Simulation summary

compound	case	functional	remark	area-normalised count of contacts from film oxygen to electrode titanium [per nm²]	d_min(O_film–Ti_electrode) [Å]	avg. contact length, film O to electrode Ti [Å]	area-normalised count of contacts from film hafnium to electrode titanium [per nm²]	d_min(Hf_film–Ti_electrode) [Å]	avg. contact length, film Hf to electrode Ti [Å]
a shorted capacitor of monoclinic (P21/c) Hf0.5Zr0.5O2 (001) between Ti-ended TiN(111) electrodes	8 cation planes thick, ordered alloy, clamped to the polar phase's lattice, twofold axis a along the polar phase's long axis, rock-salt TiN strained to fit the film, abrupt single-domain model, at the wider of its two interfaces	r2SCAN+rVV10	not checked against measurements; the film reconstructed here	22.7	1.99	2.15	12.6	2.95	3.25